{"formula": "clean diamond C(100)(2×1), symmetric-dimer reconstruction", "case": "O atom (in C2H3O2; bonded to C, and to C of the surface; one of 2 alike) of reacted acetic acid (split into C2H3O2 (on C) and H (on C)), adsorbate coverage of 0.99 per nm²", "xc": "HSE06 ΔSCF on r2SCAN+rVV10 geometries", "remark": "not checked against measurements; other products may be lower", "EB(O 1s) − EB(O 1s, O bonded to C in AcOH gas) [eV]": -0.67}
{"formula": "amorphous oxide with a metal composition of In:Ga:Zn = 10:1:1", "case": "In atom (bonded to 5 O; 3.58 Å from the defect) at an O vacancy (charge +2; the missing O was bonded to 2 In and 1 Zn; nearest metals Zn at 2.2 Å, In at 2.3 Å, In at 2.9 Å, Ga at 3.0 Å and In at 3.6 Å)", "xc": "HSE06 on r2SCAN geometries", "remark": "such values missed their lab check, which had only other elements; a learned potential made the glass", "indium-115 quadrupolar coupling C_Q [MHz]": -176}